DFT results

Calculations on Sn4Si7C (Pm) (biaxially strained by -1% in the (010) plane) with r²SCAN yield a volume of 22.1 Å³ per atom.
With r²SCAN+rVV10, we obtain for SrIn2As2 (R-3m) (constrained to the SrAl2As2 lattice) a calculated band gap of 0.77 eV.
With rev-vdW-DF2, we obtain for VPtS3Se (Pm) (on the lattice of SnPtS3Se) a refractive index at 193 nm of 1.380 and an extinction coefficient at 193 nm of 1.163.
Calculations on Ga7AlAs2Sb6 (Pm) with r²SCAN yield a volume of 27.4 Å³ per atom.
With r²SCAN+D3(BJ), we obtain for Ga5Al3Se5S3 (P3m1) (at 4.5 GPa) a volume of 21.2 Å³ per atom.
With MS-PBEl, we obtain for Cs2LiYI6 (Fm-3m) (remark: doubtful) a mean electron effective mass of 1.26 electron masses.
Calculations on Sr3TiSiO7 (I4mm) with r²SCAN+rVV10 yield a formation energy of -3.29 eV per atom.
Calculations on Pb3TaSn2O9 (P-3m1) with PBEsol yield a formation energy of -1.69 eV per atom.
With HSE06+D3(BJ), we obtain for C6Cl4S4 (P21/c) (+2.4% [001] uniaxial strain) a calculated smallest direct gap of 2.022 eV, a hole mass (harmonic mean over directions) of 2.574 m_e, an energy relative to the unstrained cell of -0.016 meV/atom and a uniaxial stress, positive in tension of 0.073 GPa.
Calculations on Mn6AlGe (P-6m2) with r²SCAN (remark: not the ground state) yield an elastic constant C13 of 8.06 GPa, an elastic constant C33 of 178.0 GPa, an elastic constant C44 of 72.57 GPa, a largest spin moment on one atom of 3.564 μB, a Poisson's ratio (Hill average) of 0.070 and a longitudinal speed of sound in a polycrystal of 4.815 km/s.
Calculations on In4AlN4Sb (R3m) with r²SCAN+rVV10 yield a lattice constant a of 3.371 Å, a lattice constant c of 52.88 Å, a density of 6.355 g/cm³ and a mean distance to the nearest neighbour of 2.142 Å.
With PBEsol, we obtain for LaAgTiO4 (P4/nmm) (under 12 GPa pressure) a hole mass (harmonic mean over directions) of 1.090 m_e.